{"formula": "FeRh2In", "sg": "Fm-3m", "xc": "PBEsol+DMFT", "largest lasting moment of a d shell in the paramagnet [μB]": 3.029, "largest instantaneous moment of a d shell [μB]": 3.144}
{"formula": "Fe3Mo", "sg": "Pm-3n", "case": "on the lattice of CrFe3", "xc": "PBEsol+DMFT", "largest lasting moment of a d shell in the paramagnet [μB]": 1.234, "largest instantaneous moment of a d shell [μB]": 2.104, "mass enhancement of the quasiparticles": 3.035}
{"formula": "hexagonal intermetallic Fe3InSn2", "sg": "P6/mmm, no. 191", "case": "4 GPa", "xc": "PBEsol+DMFT", "largest lasting moment of a d shell in the paramagnet [μB]": 1.452, "largest instantaneous moment of a d shell [μB]": 2.116, "mass enhancement of the quasiparticles": 3.706}
{"formula": "rhombohedral VSiO2", "sg": "R-3m, no. 166", "xc": "PBEsol+DMFT", "largest lasting moment of a d shell in the paramagnet [μB]": 0.686, "largest instantaneous moment of a d shell [μB]": 1.840, "mass enhancement of the quasiparticles": 1.840}
{"formula": "tetragonal YRh2GeP", "sg": "I4mm, no. 107", "xc": "PBEsol+DMFT", "largest lasting moment of a d shell in the paramagnet [μB]": 0.079, "largest instantaneous moment of a d shell [μB]": 1.193, "mass enhancement of the quasiparticles": 1.091}
{"formula": "rhombohedral intermetallic Ti2V3Rh", "sg": "R-3m, no. 166", "xc": "PBEsol+DMFT", "largest lasting moment of a d shell in the paramagnet [μB]": 0.185, "largest instantaneous moment of a d shell [μB]": 1.909, "mass enhancement of the quasiparticles": 1.243}
{"formula": "Fe3Co2Pt6Ni", "sg": "Amm2", "case": "at 1.5 GPa", "xc": "PBEsol+DMFT", "largest lasting moment of a d shell in the paramagnet [μB]": 2.628, "largest instantaneous moment of a d shell [μB]": 2.848}
{"formula": "orthorhombic intermetallic ScNi2Al5", "sg": "Immm, no. 71", "xc": "PBEsol+DMFT", "largest lasting moment of a d shell in the paramagnet [μB]": 0.026, "largest instantaneous moment of a d shell [μB]": 0.929, "mass enhancement of the quasiparticles": 1.046}
{"formula": "orthorhombic intermetallic Co2AgCu", "sg": "Pmma, no. 51", "xc": "PBEsol+DMFT", "largest lasting moment of a d shell in the paramagnet [μB]": 1.138, "largest instantaneous moment of a d shell [μB]": 1.711, "mass enhancement of the quasiparticles": 3.349}
{"formula": "monoclinic intermetallic Fe2Co3Ga", "sg": "C2/m, no. 12", "xc": "PBEsol+DMFT", "largest lasting moment of a d shell in the paramagnet [μB]": 2.121, "largest instantaneous moment of a d shell [μB]": 2.498}
{"formula": "tetragonal intermetallic Nb2Ir3", "sg": "I4/mmm, no. 139", "xc": "PBEsol+DMFT", "largest lasting moment of a d shell in the paramagnet [μB]": 0.073, "largest instantaneous moment of a d shell [μB]": 1.685, "mass enhancement of the quasiparticles": 1.043}
{"formula": "hexagonal Nb2CrB6 (niobium chromium boride)", "sg": "P6/mmm, no. 191", "xc": "PBEsol+DMFT", "largest lasting moment of a d shell in the paramagnet [μB]": 1.150, "largest instantaneous moment of a d shell [μB]": 2.224, "mass enhancement of the quasiparticles": 2.284}
{"formula": "KCrTeO6", "sg": "P312", "case": "at 5 GPa", "xc": "PBEsol+DMFT", "largest lasting moment of a d shell in the paramagnet [μB]": 0.998, "largest instantaneous moment of a d shell [μB]": 1.833, "mass enhancement of the quasiparticles": 3.111}
{"formula": "tetragonal TiSiP", "sg": "P4/nmm, no. 129", "xc": "PBEsol+DMFT", "largest lasting moment of a d shell in the paramagnet [μB]": 0.002, "largest instantaneous moment of a d shell [μB]": 1.601, "mass enhancement of the quasiparticles": 1.072}
{"formula": "trigonal Hf2VSe4Te2", "sg": "P3m1, no. 156", "xc": "PBEsol+DMFT", "largest lasting moment of a d shell in the paramagnet [μB]": 0.791, "largest instantaneous moment of a d shell [μB]": 2.000, "mass enhancement of the quasiparticles": 1.767}
{"formula": "monoclinic LuCoGaO4 (lutetium cobalt gallium oxide)", "sg": "Cm, no. 8", "case": "3 GPa", "xc": "PBEsol+DMFT", "largest lasting moment of a d shell in the paramagnet [μB]": 2.860, "largest instantaneous moment of a d shell [μB]": 2.886}
{"formula": "cubic Ti3InN (titanium indium nitride)", "sg": "Pm-3m, no. 221", "xc": "PBEsol+DMFT", "largest lasting moment of a d shell in the paramagnet [μB]": 0.264, "largest instantaneous moment of a d shell [μB]": 1.623, "mass enhancement of the quasiparticles": 1.342}
{"formula": "orthorhombic Au3NbS2Se2", "sg": "Cmm2, no. 35", "xc": "PBEsol+DMFT", "largest lasting moment of a d shell in the paramagnet [μB]": 0.066, "largest instantaneous moment of a d shell [μB]": 1.685}
{"formula": "D019 Ni3In", "case": "-2.4% strain applied along the [0001] axis", "xc": "PBEsol+DMFT", "largest lasting moment of a d shell in the paramagnet [μB]": 0.174, "largest instantaneous moment of a d shell [μB]": 1.002, "mass enhancement of the quasiparticles": 1.839}
{"formula": "C54-titanium disilicide", "case": "+2.25% [100]/[001] shear strain", "xc": "PBEsol+DMFT", "largest lasting moment of a d shell in the paramagnet [μB]": 0.091, "largest instantaneous moment of a d shell [μB]": 1.638, "mass enhancement of the quasiparticles": 1.095}
{"formula": "orthorhombic Ca2LaPt2PdGe3", "sg": "Amm2, no. 38", "xc": "PBEsol+DMFT", "largest lasting moment of a d shell in the paramagnet [μB]": 0.026, "largest instantaneous moment of a d shell [μB]": 0.766, "mass enhancement of the quasiparticles": 1.003}
{"formula": "triclinic CuZn2P2O8", "sg": "P-1, no. 2", "case": "biaxial ε∥ = -1.2%, (100) plane", "xc": "PBEsol+DMFT", "largest lasting moment of a d shell in the paramagnet [μB]": 0.874, "largest instantaneous moment of a d shell [μB]": 0.943}
{"formula": "monoclinic intermetallic Fe6InGa3Al2", "sg": "Cm, no. 8", "xc": "PBEsol+DMFT", "largest lasting moment of a d shell in the paramagnet [μB]": 1.584, "largest instantaneous moment of a d shell [μB]": 2.150, "mass enhancement of the quasiparticles": 4.254}
{"formula": "tetragonal intermetallic NbVPt6", "sg": "P4/mmm, no. 123", "xc": "PBEsol+DMFT", "largest lasting moment of a d shell in the paramagnet [μB]": 2.068, "largest instantaneous moment of a d shell [μB]": 2.556}